formula	case	theory	remark	overall reaction energy per removed atom [eV]
β-ZrF4(100) with one added ZrF4 unit	reaction Zr* + 4 F* + NH3(g) → ZrF3(NH2)(g) + HF(g) at the added Zr atom (originally bonded to 6 F), 1.54 nm² supercell	r2SCAN+rVV10	this method missed its lab check on which materials etch	3.30